First-principles data

PBEsol against the same mixture predicts that InY2As (#63) (compare: mixture) has a ΔE vs. competing-phase mixture (PBEsol) of 27 meV per atom.
PBEsol against the same mixture predicts that Ti2Ta3Si3 (P63/mcm) (compare: mixture) has a ΔE vs. competing-phase mixture (PBEsol) of 36 meV per atom.
PBEsol against the same mixture gives solid hydrogen peroxide (H2O2) (compare: mixture) a ΔE vs. competing-phase mixture (PBEsol) of 240 meV per atom.
PBEsol against the same mixture gives ThBi3O4F5 (#11) (compare: mixture) a ΔE vs. competing-phase mixture (PBEsol) of 27 meV per atom.